Sn3SSe3Te2, As on the Se site (As_Se) (site 3 of 3) in a sheet, 16.7% As doping | rSCAN | calculated energy gap between occupied and unoccupied states 0.000 eV
LaAsTe (Pnma), neutral As-on-Te antisite, 24-atom cell | DFT (PBEsol) | calculated energy gap between occupied and unoccupied states 0.000 eV
In3PAs2 (Pmm2, no. 25), S on the P site (S_P), 1 in every 4 substituted | DFT (PBEsol) | calculated energy gap between occupied and unoccupied states 0.000 eV
Ga3Al3PSb5 (P3m1, no. 156), neutral Al vacancy (V_Al) (site 1 of 3), 36-atom simulation cell | HSE06 hybrid DFT (remark: doubtful: the step to a band edge, which was taken from another method's bands, may not hold here) | calculated energy gap between occupied and unoccupied states 0.000 eV
t-Te, I substitutional (I_Te), +1% equibiaxial strain parallel to (0001), I doping level 11.1% | PBE+D3(BJ) | calculated energy gap between occupied and unoccupied states 0.000 eV
YGe2InTe5 (P3m1), neutral Te vacancy (next to 3 Ge and 3 Y), 36-atom cell | vdW-DF-cx | calculated energy gap between occupied and unoccupied states 0.000 eV
Pb3Se2Te (C2/m, no. 12), Bi on the Se site (Bi_Se), 1 in every 10 substituted | DFT (PBEsol) | calculated energy gap between occupied and unoccupied states 0.000 eV | calculated widest DOS gap near the Fermi level E_F 0.264 eV
Zn6S5Se (P3m1), Cl substituting for S (site 3 of 5), 1 in 20 | DFT (PBE) | calculated energy gap between occupied and unoccupied states 0.000 eV
In4Al2As3Sb3 (P3m1, no. 156) | HSEsol | calculated energy gap between occupied and unoccupied states 0.145 eV
Ga2AlP2Sb (P3m1), Sn substituting for P (next to 1 Al and 3 Ga), 1 in 8 | r2SCAN meta-GGA | calculated energy gap between occupied and unoccupied states 0.000 eV
HfGeO4 (C2/c, no. 15), vanadium on the Hf site, 1 in every 4 substituted | B3LYP | calculated energy gap between occupied and unoccupied states 3.108 eV | maximum spin magnetic moment on a single atom 1.037 μB
In5P3As2 (Cm) | DFT (PBEsol) | calculated energy gap between occupied and unoccupied states 0.174 eV